DFT results

Task: estimate the PBEsol result for tetragonal HfGe₅N₈ (space group I-4, tetragonal) (remark: doubtful: the cell and its end members may not have kept one structure).
Answer: enthalpy of mixing ΔH_mix from the I-43d end members Hf₃N₄ and Ge₃N₄ 88.39 meV per atom